Computed values

formula; system; method; remark; result
a (100) superlattice of anatase TiO2 and GeO2; 2 and 2 cation planes in turn, stress-free, space group Pmna, the ideal anatase cell's axes; PBEsol on r²SCAN+rVV10 geometries; not checked against measurements; "average a-axis dynamical effective charge of oxygen -2.56 e; mean Born charge of oxygen in the b direction -2.67 e; average c-axis Born charge of oxygen -2.41 e"
rutile cell of 16 TiO2 formula units with substitution of 1 Gd for Ti and 1 F for O; most stable ordering identified (Cm), optimized at zero stress, undistorted rutile axes labeled so that a ≤ b; PBEsol on r²SCAN+rVV10 geometries; "not checked against measurements; the rutile cell can't hold a distortion that may lower it"; "average a-axis dynamical effective charge of oxygen -2.92 e; mean Born charge of oxygen in the b direction -2.96 e; average c-axis Born charge of oxygen -3.53 e; average a-axis dynamical effective charge of fluorine -1.69 e; mean Born charge of fluorine in the b direction -1.47 e; average c-axis Born charge of fluorine -1.98 e"
rutile (TiO2)_8 cell with Zn occupying 1 of the Ti sites and 1 of the interstitial sites; lowest in energy of the arrangements tried, relaxed to σ_ij = 0, P1 space group, indexed on the ideal rutile cell with a ≤ b; PBEsol on r²SCAN+rVV10 geometries; "not checked against measurements; functionals give different forms of the rutile cell"; "average a-axis dynamical effective charge of oxygen -2.78 e; mean Born charge of oxygen in the b direction -2.85 e; average c-axis Born charge of oxygen -3.30 e"